First-principles data

Cu4Sc3 in I4/mmm, No. 139
functional: MS-PBEl
density of states within about 0.2 eV of the Fermi level: 0.592 states/eV per atom
spin polarisation near the Fermi level: 36.14 %
largest spin moment on one atom: 0.335 μB

ordered Mg0.5Zn0.25Hg0.25S0.25Se0.75 in Pm, No. 6, under an applied pressure of 1 GPa
functional: HSE06
volume: 24.9 Å³ per atom

FeSi-type MnSi
functional: MACE-MPA-0 (machine-learned potential)
longitudinal speed of sound in a polycrystal: 7.484 km/s
transverse speed of sound in a polycrystal: 4.526 km/s
elastic Debye temperature: 655.0 K
lab value: Debye temperature 534 K (B20, polycrystal, calorimetric, zero field, 2-18 K fit including magnetic spin-wave term, relaxation calorimetry)

FeMnS3 in P21/m, No. 11
functional: PBEsol
mean distance from the Fe site to its 6 nearest neighbours: 2.284 Å

CInNbTa in P-3m1, No. 164
functional: HSE06
bulk modulus: 184 GPa

Ba2MgO6Se in Fm-3m, No. 225
functional: LDA
lowest optical phonon at the zone centre (negative if imaginary): 142.3 cm⁻¹

C4CoFeMn2 in I-4, No. 82
functional: MACE-MPA-0 (machine-learned potential)
volume: 9.2 Å³ per atom

Be4FeGe in F-43m, No. 216
functional: LAK
formation energy: 0.12 eV per atom

BeTe2Zn in Cm, No. 8
functional: HSEsol
remark: doubtful: it includes the strain energy of another functional's geometry
energy relative to the Pna21 order: 25.47 meV/atom

ordered ZnS0.25Te0.75 in P-43m, No. 215
functional: r²SCAN
volume: 26.1 Å³ per atom

PtAsS in P213
functional: LAK
formation energy: -0.46 eV per atom

O7PbTi2Zr in P21/m, No. 11, at the lattice parameters of PbHf2ZrO7
functional: HSE06
computed smallest direct gap: 4.183 eV